Simulation summary

[DFT-r2SCAN] ScPd2Zn2 in C2/m, No. 12 (remark: elastically unstable): ρ = 8.15 g/cm^3
[DFT-r2SCAN] SrRhV2O8 in P-3m1, No. 164: ρ = 3.98 g/cm^3
[DFT-r2SCAN] PtSi2 in Cmce: ρ = 8.99 g/cm^3
[DFT-r2SCAN] Gd2Ir2O7 in Fd-3m: ρ = 10 g/cm^3
[r2SCAN+rVV10] ZrS2 in P6_3/mmc, No. 194 (remark: elastically unstable): ρ = 3.44 g/cm^3 [experiment: ZrS2 (P-3m1): density 3.78 g/cm³]
[DFT-r2SCAN] TaFeB4 in P6/mmm, No. 191: ρ = 9.07 g/cm^3
[r2SCAN+rVV10] ordered W0.5Mo0.5S2 in Amm2, No. 38 (remark: elastically unstable): ρ = 6.14 g/cm^3
[r2SCAN+U] Mg2V4O9 in C2/c: ρ = 4.42 g/cm^3